Calculated properties

| compound | space group | method | heat of formation [eV per atom] |
|---|---|---|---|
| RbAuS3 | C2/m | r2SCAN+rVV10 | -0.5 |
| CaSnS2 | P4/nmm | r2SCAN+rVV10 | -1.4 |
| CeLuIr4Si4 | P4/mmm | PBE | -1.0 |
| Rb2PaTaSe6 | P63mc | PBEsol | -1.1 |
| RbCuTe | P6_3/mmc | r2SCAN+rVV10 | -0.7 |
| Zr2TiCl6 | Cm | r2SCAN+rVV10 | -2.0 |
| Li2CdSn | Fm-3m | r2SCAN | -0.3 |
| NaZnBi | P63mc | r2SCAN | -0.3 |